Computed values

r2SCAN+U predicts that SrCa2MnAsF5 (P6_3mc) has a G of 32 GPa and a Young's modulus E of 84 GPa.
r2SCAN gives Ba3Ca2(BO3)3Cl (C222_1) a G of 25 GPa and a Young's modulus E of 68 GPa.
r2SCAN gives Zr4TaNbN6 (P-6m2) a G of 175 GPa and a Young's modulus E of 435 GPa.
r2SCAN predicts that zinc aluminum selenide (P-3m1) has a G of 26 GPa and a Young's modulus E of 65 GPa.
r2SCAN predicts that Ba4LaTi5H6O9 (R3m) has a G of 57 GPa and a Young's modulus E of 145 GPa.
PBEsol gives ZrNb2Fe4Si (R3m) a G of 92 GPa and a Young's modulus E of 240 GPa.
r2SCAN+U gives lammerite (Cu3(AsO4)2) (P21/c) a G of 50 GPa and a Young's modulus E of 128 GPa.
r2SCAN+rVV10 gives Fe2(S2)(SO4)2·22H2O (P-1) a G of 9 GPa and a Young's modulus E of 24 GPa.
r2SCAN predicts that Mn24Pd5 (C2) has a G of 51 GPa and a Young's modulus E of 128 GPa.
r2SCAN gives Cr2MnGaC (P4/mmm) a G of 77 GPa and a Young's modulus E of 190 GPa.
r2SCAN gives Mg2NbN3 (C2/c) a G of 76 GPa and a Young's modulus E of 197 GPa.
r2SCAN+rVV10 predicts that nevskite (bismuth monoselenide) (P-3m1) has a G of 19 GPa and a Young's modulus E of 48 GPa.
r2SCAN+rVV10 gives In3Te4Br (Pna2_1) a G of 11 GPa and a Young's modulus E of 28 GPa.
r2SCAN+U gives YCu2O4 (C2/c) a G of 72 GPa and a Young's modulus E of 191 GPa.
r2SCAN+rVV10 gives In12P10S3 (Cc) a G of 26 GPa and a Young's modulus E of 67 GPa.
r2SCAN+U gives LiBa4MnWTeO12 (Cm) a G of 63 GPa and a Young's modulus E of 158 GPa.
r2SCAN+U predicts that Cr2ZrO4 (I4_1/a) has a G of 85 GPa and a Young's modulus E of 223 GPa.
r2SCAN predicts that Fe2Ru3RhSn2 (Amm2) has a G of 30 GPa and a Young's modulus E of 85 GPa.
r2SCAN predicts that Co7Si (Fm-3m) has a G of 86 GPa and a Young's modulus E of 225 GPa.
PBEsol predicts that Mn4Fe3S7 (Pmmn) has a G of 16 GPa and a Young's modulus E of 39 GPa.
r2SCAN+rVV10 predicts that CuPd2F6 (P2_1/c) has a G of 24 GPa and a Young's modulus E of 64 GPa.
r2SCAN+U predicts that Na9Tl3NiCo7W6O32 (P1) has a G of 18 GPa and a Young's modulus E of 49 GPa.
r2SCAN predicts that V7Mn8Ge (Pm-3m) has a G of 79 GPa and a Young's modulus E of 185 GPa.
r2SCAN predicts that PTO (Pcca) has a G of 20 GPa and a Young's modulus E of 52 GPa. When PbTiO3 (P4mm) is measured, the Young's modulus is 81 GPa (298 K).
r2SCAN predicts that antimony arsenide (R-3m) has a G of 10 GPa and a Young's modulus E of 27 GPa.
r2SCAN+rVV10 predicts that TiMoCo2Ge2 (I-42d) has a G of 106 GPa and a Young's modulus E of 269 GPa.
r2SCAN+D4 predicts that GeSb4Te4 (P-3m1) has a G of 19 GPa and a Young's modulus E of 46 GPa.
r2SCAN gives Sr3Si2O7 (I4/mmm) a G of 104 GPa and a Young's modulus E of 258 GPa.
r2SCAN predicts that Y5Fe4CoB5 (P4/n) has a G of 53 GPa and a Young's modulus E of 133 GPa.
r2SCAN gives YCo (I41/amd) a G of 27 GPa and a Young's modulus E of 72 GPa.
LDA gives NaPtBi (P6_3/mmc) a G of 29 GPa and a Young's modulus E of 78 GPa.
r2SCAN predicts that MgMn3Ni4 (P4/mmm) has a G of 84 GPa and a Young's modulus E of 208 GPa.